First-principles data

With r2SCAN+D3(BJ), we obtain for a two-dimensional crystal of monoclinic TaW₂SnS₈ (Cm) (2L) an electron work function of 5.97 eV.

With r²SCAN, we obtain for the tetragonal Ca₃Pd₂Ag(110) surface (P4/mmm) (7.5-Å-thick slab) an electron work function of 3.07 eV.

Calculations on the rhombohedral Ti₂GaN(112̄0) surface (R3m) (4.4-Å-thick slab) with HSE yield an electron work function of 3.54 eV.

Calculations on vanadium substituting for Pt (site 3 of 3) in a sheet of ordered PtS₁.₅Se₀.₅ (1 in every 12 substituted) with GGA-PBEsol yield an electron work function of 5.52 eV.